SrAu2ZnSn (I-4m2), (100) surface, 8.8 Å film by GGA-PBEsol => surface energy 0.84 J/m2
palladium(0001) surface (No. 166), t_film = 13.6 Å by HSE (remark: doubtful: it includes the strain energy of another functional's geometry) => surface energy 1.21 J/m2; vs observed: Pd (fcc, Fm-3m): mean surface energy 2.1 J/m²